Computed values

According to binary-encounter-Bethe (BEB) theory on G0W0 levels//ωB97X-D3(BJ), gaseous MoF4 (name: molybdenum tetrafluoride) (remark: not checked against measurements) has a kiz (Maxwellian, Te = 2 eV) of 7.4e-17 m³/s, a kiz (Maxwellian, Te = 3 eV) of 7.4e-16 m³/s, a kiz (Maxwellian, Te = 5 eV) of 6.3e-15 m³/s and a kiz (Maxwellian, Te = 10 eV) of 4.3e-14 m³/s.
According to binary-encounter-Bethe (BEB) theory on Hartree-Fock orbitals with an ωB97M-V threshold, gaseous Ni(CO)2(NH3) (name: amminedicarbonylnickel) (remark: not checked against measurements; its ionization threshold is unsure) has a kiz (Maxwellian, Te = 2 eV) of 5e-16 m³/s, a kiz (Maxwellian, Te = 3 eV) of 2.7e-15 m³/s and a kiz (Maxwellian, Te = 5 eV) of 1.4e-14 m³/s.